| Formula | Space group | Case | Functional | Remark | ⁸⁹Y isotropic hyperfine coupling constant [MHz] | Anisotropic ⁸⁹Y hyperfine parameter b (A∥ = a + 2b) [MHz] |
|---|---|---|---|---|---|---|
| cubic Y2O3 | Ia-3 | N on the O site paired with Al on the Y site (NO–AlY), charge 0, spin 1/2, on the Y site with 6 O at a mean 2.28 Å, about C1 symmetry, nucleus: Y with 5 O at 2.17 to 2.36 Å and 1 N at 2.56 Å, 2.56 Å from the atom with the most spin | HSE06 | the isotropic part lacks core polarization | -12.5 | -3.72 |